Calculated properties

formula, symmetry, method, result
VNiPd₂As₂, #26, r2SCAN, mean Bader charge on vanadium atoms 1.16 e; mean Bader charge on nickel atoms -0.02 e; mean Bader charge on palladium atoms -0.13 e; mean Bader charge on arsenic atoms -0.44 e
CeDyS₃, #62, r2SCAN, mean Bader charge on cerium atoms 1.88 e; mean Bader charge on dysprosium atoms 1.96 e; mean Bader charge on sulfur atoms -1.28 e
Y₄PdGa₁₂, #229, r2SCAN, mean Bader charge on yttrium atoms 1.55 e; mean Bader charge on palladium atoms -0.85 e; mean Bader charge on gallium atoms -0.45 e
Ba₂YInTe₅, #36, r2SCAN+rVV10, mean Bader charge on barium atoms 1.42 e; mean Bader charge on yttrium atoms 1.87 e; mean Bader charge on indium atoms 0.79 e; mean Bader charge on tellurium atoms -1.10 e